melt-quenched amorphous In<sub>12</sub>Ge<sub>31</sub>Si<sub>13</sub>Se<sub>44</sub> was studied in r²SCAN+rVV10 (remark: a learned potential made the glass; this method failed its lab check; its conductivities tend to be low), where its thermal conductivity (Allen-Feldman, 600 K) equals 0.209 W/(m·K).
melt-quenched amorphous 57.1SiO<sub>2</sub>·14.3Li<sub>2</sub>O·28.6SrO was studied in r²SCAN+rVV10 (remark: a learned potential made the glass; this method failed its lab check; its conductivities tend to be low), where its thermal conductivity (Allen-Feldman, 100 K) equals 0.373 W/(m·K), its thermal conductivity (Allen-Feldman, 150 K) equals 0.498 W/(m·K), its thermal conductivity (Allen-Feldman, 200 K) equals 0.586 W/(m·K), its thermal conductivity (Allen-Feldman, 250 K) equals 0.649 W/(m·K), its thermal conductivity (Allen-Feldman, 400 K) equals 0.758 W/(m·K) and its thermal conductivity (Allen-Feldman, 500 K) equals 0.797 W/(m·K).
melt-quenched amorphous Ge<sub>25</sub>Si<sub>11</sub>Se<sub>64</sub> was studied in r²SCAN+rVV10 (remark: a learned potential made the glass; this method failed its lab check; its conductivities tend to be low), where its thermal conductivity (Allen-Feldman, 100 K) equals 0.135 W/(m·K), its thermal conductivity (Allen-Feldman, 150 K) equals 0.145 W/(m·K), its thermal conductivity (Allen-Feldman, 200 K) equals 0.150 W/(m·K), its thermal conductivity (Allen-Feldman, 250 K) equals 0.152 W/(m·K), its thermal conductivity (Allen-Feldman, 400 K) equals 0.155 W/(m·K) and its thermal conductivity (Allen-Feldman, 500 K) equals 0.156 W/(m·K).
Within r²SCAN+rVV10, melt-quenched amorphous La<sub>0.62</sub>Hf<sub>0.38</sub>O<sub>0.935</sub>N<sub>0.503</sub> (remark: a learned potential made the glass; this method failed its lab check; its conductivities tend to be low) is found to have a thermal conductivity (Allen-Feldman, 100 K) of 0.402 W/(m·K), a thermal conductivity (Allen-Feldman, 150 K) of 0.524 W/(m·K), a thermal conductivity (Allen-Feldman, 200 K) of 0.608 W/(m·K), a thermal conductivity (Allen-Feldman, 250 K) of 0.666 W/(m·K), a thermal conductivity (Allen-Feldman, 400 K) of 0.752 W/(m·K) and a thermal conductivity (Allen-Feldman, 500 K) of 0.777 W/(m·K).
melt-quenched amorphous 81.8In<sub>2</sub>O<sub>3</sub>·18.2SiO<sub>2</sub> was studied in r²SCAN+rVV10 (remark: a learned potential made the glass; this method failed its lab check; its conductivities tend to be low), where its thermal conductivity (Allen-Feldman, 600 K) equals 0.830 W/(m·K).
amorphous Bi56Ta44 oxide was studied in r²SCAN+rVV10 (remark: a learned potential made the glass; this method failed its lab check; its conductivities tend to be low), where its thermal conductivity (Allen-Feldman, 600 K) equals 0.679 W/(m·K).
melt-quenched amorphous 61.3Nb<sub>2</sub>O<sub>5</sub>·38.7HfO<sub>2</sub> was studied in r²SCAN+rVV10 (remark: a learned potential made the glass; this method failed its lab check; its conductivities tend to be low), where its thermal conductivity (Allen-Feldman, 600 K) equals 0.859 W/(m·K).
Within r²SCAN+rVV10, melt-quenched amorphous 70.1HfO<sub>2</sub>·29.9Ta<sub>2</sub>O<sub>5</sub> (remark: a learned potential made the glass; this method failed its lab check; its conductivities tend to be low) is found to have a thermal conductivity (Allen-Feldman, 100 K) of 0.393 W/(m·K), a thermal conductivity (Allen-Feldman, 150 K) of 0.539 W/(m·K), a thermal conductivity (Allen-Feldman, 200 K) of 0.651 W/(m·K), a thermal conductivity (Allen-Feldman, 250 K) of 0.735 W/(m·K), a thermal conductivity (Allen-Feldman, 400 K) of 0.877 W/(m·K) and a thermal conductivity (Allen-Feldman, 500 K) of 0.923 W/(m·K).
amorphous Si78Zr22 oxynitride with 76% N was studied in r²SCAN+rVV10 (remark: a learned potential made the glass; this method failed its lab check; its conductivities tend to be low), where its thermal conductivity (Allen-Feldman, 600 K) equals 1.32 W/(m·K).
Within r²SCAN+rVV10, amorphous Ga61In15Zn13Si11 oxide (remark: a learned potential made the glass; this method failed its lab check; its conductivities tend to be low) is found to have a thermal conductivity (Allen-Feldman, 100 K) of 0.438 W/(m·K), a thermal conductivity (Allen-Feldman, 150 K) of 0.571 W/(m·K), a thermal conductivity (Allen-Feldman, 200 K) of 0.657 W/(m·K), a thermal conductivity (Allen-Feldman, 250 K) of 0.715 W/(m·K), a thermal conductivity (Allen-Feldman, 400 K) of 0.807 W/(m·K) and a thermal conductivity (Allen-Feldman, 500 K) of 0.836 W/(m·K).
Within r²SCAN+rVV10, melt-quenched amorphous 63.4HfO<sub>2</sub>·27.3SiO<sub>2</sub>·9.3Nb<sub>2</sub>O<sub>5</sub> (remark: a learned potential made the glass; this method failed its lab check; its conductivities tend to be low) is found to have a thermal conductivity (Allen-Feldman, 100 K) of 0.351 W/(m·K), a thermal conductivity (Allen-Feldman, 150 K) of 0.475 W/(m·K), a thermal conductivity (Allen-Feldman, 200 K) of 0.567 W/(m·K), a thermal conductivity (Allen-Feldman, 250 K) of 0.636 W/(m·K), a thermal conductivity (Allen-Feldman, 400 K) of 0.756 W/(m·K) and a thermal conductivity (Allen-Feldman, 500 K) of 0.796 W/(m·K).
melt-quenched amorphous 60HfO<sub>2</sub>·28ZrO<sub>2</sub>·12TiO<sub>2</sub> was studied in r²SCAN+rVV10 (remark: a learned potential made the glass; this method failed its lab check; its conductivities tend to be low), where its thermal conductivity (Allen-Feldman, 600 K) equals 1.07 W/(m·K).
melt-quenched amorphous 56ZnO·31.1GeO<sub>2</sub>·9.3MgO·3.6Ga<sub>2</sub>O<sub>3</sub> was studied in r²SCAN+rVV10 (remark: a learned potential made the glass; this method failed its lab check; its conductivities tend to be low), where its thermal conductivity (Allen-Feldman, 600 K) equals 0.851 W/(m·K).
Within r²SCAN+rVV10, melt-quenched amorphous 54La<sub>2</sub>O<sub>3</sub>·24Y<sub>2</sub>O<sub>3</sub>·22Al<sub>2</sub>O<sub>3</sub> (remark: a learned potential made the glass; this method failed its lab check; its conductivities tend to be low) is found to have a thermal conductivity (Allen-Feldman, 600 K) of 0.840 W/(m·K).
amorphous Sb34Ge31Te35 was studied in r²SCAN+rVV10 (remark: a learned potential made the glass; this method failed its lab check; its conductivities tend to be low), where its thermal conductivity (Allen-Feldman, 600 K) equals 0.164 W/(m·K).
Within r²SCAN+rVV10, melt-quenched amorphous 37Ta<sub>2</sub>O<sub>5</sub>·63ZrO<sub>2</sub> (remark: a learned potential made the glass; this method failed its lab check; its conductivities tend to be low) is found to have a thermal conductivity (Allen-Feldman, 600 K) of 1.02 W/(m·K).
Within r²SCAN+rVV10, melt-quenched amorphous B<sub>78</sub>C<sub>13</sub>H<sub>9</sub> (at.%, 2.095 g/cc) (remark: a learned potential made the glass; this method failed its lab check; its conductivities tend to be low) is found to have a thermal conductivity (Allen-Feldman, 100 K) of 0.406 W/(m·K), a thermal conductivity (Allen-Feldman, 150 K) of 0.696 W/(m·K), a thermal conductivity (Allen-Feldman, 200 K) of 0.951 W/(m·K), a thermal conductivity (Allen-Feldman, 250 K) of 1.16 W/(m·K), a thermal conductivity (Allen-Feldman, 400 K) of 1.53 W/(m·K) and a thermal conductivity (Allen-Feldman, 500 K) of 1.66 W/(m·K).
Within r²SCAN+rVV10, melt-quenched amorphous Ga<sub>16</sub>Se<sub>84</sub> (remark: a learned potential made the glass; this method failed its lab check; its conductivities tend to be low) is found to have a thermal conductivity (Allen-Feldman, 600 K) of 0.150 W/(m·K).
amorphous Ti48Zr29Si23 oxide was studied in r²SCAN+rVV10 (remark: a learned potential made the glass; this method failed its lab check; its conductivities tend to be low), where its thermal conductivity (Allen-Feldman, 100 K) equals 0.447 W/(m·K), its thermal conductivity (Allen-Feldman, 150 K) equals 0.635 W/(m·K), its thermal conductivity (Allen-Feldman, 200 K) equals 0.770 W/(m·K), its thermal conductivity (Allen-Feldman, 250 K) equals 0.869 W/(m·K), its thermal conductivity (Allen-Feldman, 400 K) equals 1.04 W/(m·K) and its thermal conductivity (Allen-Feldman, 500 K) equals 1.09 W/(m·K).
Within r²SCAN+rVV10, melt-quenched amorphous 75HfO<sub>2</sub>·25Y<sub>2</sub>O<sub>3</sub> (remark: a learned potential made the glass; this method failed its lab check; its conductivities tend to be low) is found to have a thermal conductivity (Allen-Feldman, 600 K) of 0.986 W/(m·K).
Within r²SCAN+rVV10, melt-quenched amorphous B<sub>40</sub>C<sub>26</sub>N<sub>29</sub>H<sub>5</sub> (at.%, 2.965 g/cc) (remark: a learned potential made the glass; the glass is under strong stress; this method failed its lab check; its conductivities tend to be low) is found to have a thermal conductivity (Allen-Feldman, 600 K) of 2.96 W/(m·K).
amorphous B27N27H24Si22 at 2.616 g/cm³ was studied in r²SCAN+rVV10 (remark: a learned potential made the glass; the glass is under strong stress; this method failed its lab check; its conductivities tend to be low), where its thermal conductivity (Allen-Feldman, 600 K) equals 1.35 W/(m·K).
Within r²SCAN+rVV10, melt-quenched amorphous 43La<sub>2</sub>O<sub>3</sub>·37Ga<sub>2</sub>O<sub>3</sub>·20Nb<sub>2</sub>O<sub>5</sub> (remark: a learned potential made the glass; this method failed its lab check; its conductivities tend to be low) is found to have a thermal conductivity (Allen-Feldman, 600 K) of 0.805 W/(m·K).
melt-quenched amorphous B<sub>68</sub>H<sub>32</sub> (at.%, 1.469 g/cc) was studied in r²SCAN+rVV10 (remark: a learned potential made the glass; this method failed its lab check; its conductivities tend to be low), where its thermal conductivity (Allen-Feldman, 600 K) equals 0.659 W/(m·K).